{"formula": "cadmium magnesium oxide (CdMg2O3)", "sg": "I-4m2", "xc": "PBE", "heat of formation [eV/atom]": -2.1}